Simulation summary

Q: What does LDA give for perovskite SrTiO3 with 6 Sr replaced by Ba and 6 Ti by Zr in a supercell of 8 formula units (one special quasirandom structure, stress-free, monoclinic Cm) (remark: not checked against measurements)?
A: The calculated band gap Eg is 2.82 eV.

Task: estimate the HSE06 on r2SCAN+rVV10 geometries result for single-layer GaS stacked on polar single-layer CuGaP2Se6 (√3×√3 on 1×1, 30° twist, polar layer lattice-matched by strain, its polarization P directed toward GaS, contact at its Cu-side surface) (remark: not checked against measurements).
Answer: calculated band gap Eg 1.99 eV

Q: What does DD-PBE0 on r2SCAN+rVV10 geometries give for perovskite CaTiO3 with 1 La for Ca and 1 Sc for Ti in 8 formula units (one quasi-random cell, stress-free, space group P1) (remark: not checked against measurements)?
A: The calculated band gap Eg is 3.86 eV.

Task: estimate the r2SCAN+rVV10 result for (Li, Hf)-codoped AlN in the rocksalt structure (12.5% and 25% of cation sites, respectively) (0 GPa, Al30Hf12Li6N48 quasirandom supercell, single configuration) (remark: the same calculation in HSE06 missed its lab check).
Answer: calculated band gap Eg (counting any defect levels) 1.32 eV

Task: estimate the HSE06 on r2SCAN+rVV10 geometries result for an anatase TiO2 supercell of 16 formula units with 2 In and 1 W substituting for Ti (lowest-energy configuration found, zero stress, space group C2) (remark: not checked against measurements).
Answer: calculated band gap Eg 3.66 eV

Q: What does HSE06 on r2SCAN+rVV10 geometries give for polar orthorhombic (Pca21) ZrO2 with Sn on 6.25% of the cation sites ((111)-oriented film at +2% biaxial strain, single Zr30Sn2O64 special quasirandom structure) (remark: not checked against measurements)?
A: The calculated band gap Eg (counting any defect levels) is 5.36 eV.

Task: estimate the DD-PBE0 on r2SCAN+rVV10 geometries result for rutile TiO2 with 1 Be for Ti and 1 W for Ti in 16 formula units (lowest arrangement found, stress-free, space group P1) (remark: not checked against measurements; the rutile cell is partly reconstructed; the rutile cell can't hold a distortion that may lower it).
Answer: calculated band gap Eg 3.26 eV

Task: estimate the LDA result for a bilayer of PtSSe (Se-Pt-S from the bottom) on H-MoTe2 in AbA BaC stacking (stacking listed bottom to top, anions in uppercase, layers strained to a common in-plane lattice constant) (remark: not checked against measurements).
Answer: calculated band gap Eg 0.86 eV